{"formula": "gas-phase dissociation c-C4H7F → C4H7 (SMILES [CH]1CCC1) + F", "case": "parent molecule: fluorocyclobutane", "xc": "ωB97M-V//ωB97X-D3(BJ)", "remark": "not checked against measurements", "bond dissociation energy at 0 K [eV]": 4.99}
{"formula": "amorphous SiO2 with 4.1 OH per nm²", "case": "band of the Si-O stretch of OH bonded to Hf and Si (mixed with the bend of OH bonded to Si; one mode per cell) at the reacting site after the step O-H* + HfCl4 → O-HfCl3* + HCl, 1.5 nm² cell", "xc": "r²SCAN+rVV10", "remark": "one small patch, and a learned potential made the glass; the product may have lower forms", "⟨d⟩ of the stretching bonds [Å]": 1.675, "bond-projected interatomic force constant in Cartesian coordinates [eV/Å²]": 18.6, "assigned motion's contribution to the vibrational band [%]": 47}
{"formula": "unsupported 6-cation-layer (100) slab cleaved from ferroelectric o-Hf₀.₅Zr₀.₅O₂ (Pca21)", "case": "polar axis c, Hf and Zr in alternate planes, 1×2 cell, bare, doped with 1 La for Hf and 1 interstitial H per 51 Å² cell, dopants in the middle layers", "xc": "PBEsol on r²SCAN+rVV10 geometries", "remark": "not checked against measurements", "solution energy with chemical potentials set by H₂O, hexagonal La₂O₃ and monoclinic HfO₂ [eV per La]": 0.473}
{"formula": "reaction Ni(iPr-dad)2(g) + 2 SiH4(g) → NiSi2(s) + 8/3 CH3C(CH2)NH2(g) + 4/3 CH2CNH(g) + 8/3 C2H4(g) + 10/3 H2(g)", "case": "iPr-dad: 1,4-diisopropyl-1,4-diazabutadiene", "xc": "ωB97M(2) with measured sublimation enthalpies and rev-vdW-DF2's formation energy of the solid", "remark": "the same calculation in ωB97M-V missed its lab check", "ΔH_298K for the reaction [eV]": 3.18}
{"formula": "isolated neutral Tc–Cs diatomic system", "case": "lowest electronic state found, spin-unrestricted", "xc": "scalar-relativistic r²SCAN", "expectation value of S² at a separation of 0.35 Å": 2.01, "expectation value of S² at a separation of 0.4 Å": 2.01, "expectation value of S² at a separation of 0.45 Å": 2.01, "expectation value of S² at a separation of 0.5 Å": 1.00, "expectation value of S² at a separation of 0.6 Å": 2.00, "expectation value of S² at a separation of 0.7 Å": 6.06}
{"formula": "the gas-phase dissociation CBr → C + Br", "xc": "CCSD(T)//ωB97X-D3(BJ)", "remark": "not checked against measurements", "bond dissociation energy at 0 K [eV]": 3.32}
{"formula": "transition state in the aqueous cleavage of the Ge-Si bond of GeH-Si at a corner of a ten-atom cage cut from silicon and capped with H, as on a (111) face, with Si elsewhere (a cluster model of SiGe) by HF", "case": "3 further explicit waters, etchant at 1 mol/L, direct path with no adduct; at this point: Ge-F forms, Ge-Si breaks and H transfer", "xc": "ωB97M-V/SMD//B3LYP-D4", "Wiberg bond index of the Ge–Si bond to the leaving group": 0.07, "partial charge on the central Ge from IAO population analysis [e]": 0.52, "partial charge on the leaving silicon from intrinsic atomic orbital analysis [e]": -0.26, "bond order (Wiberg) of the nascent Ge–F bond": 0.54}
{"formula": "wurtzite aluminum nitride", "case": "interstitial zinc atom", "xc": "r²SCAN with HSE06 band edges", "remark": "a lower state may be missing", "ZPL for capture of a valence-band hole (initial charge state 0) [eV]": 3.87, "Franck–Condon shift for hole capture at charge 0 [eV]": 1.03, "average phonon energy ⟨ħω⟩ for hole trapping at a defect of charge 0 [meV]": 72, "lower bound to the Huang-Rhys S factor for hole capture at a centre in charge state 0": 14.3, "classical activation energy for non-radiative capture of a hole by the defect with charge 0 [eV]": 1.95, "spectral width of the emission at T = 300 K (h⁺ capture, initial q = 0) [eV]": 0.68}